First-principles data

With rev-vdW-DF2, we obtain for CHC* → C2* + H* on Mo(110) precovered with 14.3 O/nm² (supercell area of 1.12 nm²) (remark: this method missed its lab check on clean surfaces' barriers; the surface itself rearranges; the layer rearranges into a higher form than its reference, and a lower one may exist; an adsorbed atom has sunk below the surface; the search may have missed a lower arrangement of the layer; no saddle, and the path may rise further) an energy of the highest point on the proposed reaction path with respect to the isolated adsorbed products of 1.90 eV. Calculations on gaseous Ru(PF3)2 (name: bis(trifluorophosphine)ruthenium) with r2SCAN-D4//ωB97X-D3(BJ) (remark: a ground state's spin is unsure) yield an electronic energy difference (singlet minus triplet) of -0.03 eV.